Calculated properties

compound	symmetry	functional	remark	net magnetization [μB/atom]	measured
Ca2Fe2O5	Pnma	RPBE	in its own antiferromagnetic order	0.0	-
CdCl2-type nickel chloride	R$\bar{3}$m	BLYP	it relaxed far from the starting structure	0.7	-
α-manganese sulfide	-	MS2	in its own antiferromagnetic order	0.0	-
MoBr3	Pmmn	vdW-DF-cx	in its own antiferromagnetic order	0.0	-
hcp terbium	P6$_3$/mmc	PBE	4f moments left out	0.0	saturation moment per atom 9.24 μB (extrapolated to 0 K)
A15 Nb3Pb	Pm-3n	HSE06	-	0.2	-
alpha-cerium dicarbide	-	LDA	-	0.0	-
A15 Nb$_3$Au	-	HSEsol	-	0.3	-
B2 HfRh	-	HSE06+D3	-	0.2	-
manganese aluminate spinel	-	r2SCAN+D4	in its own antiferromagnetic order	0.0	-
Co$_2$Si (dicobalt silicide)	Pnma	r2SCAN+rVV10	-	0.5	-
inverse spinel magnesium ferrite	Imma	vdW-DF2	-	0.0	MgFe2O4 (spinel, Fd-3m): saturation moment per atom 0.157 μB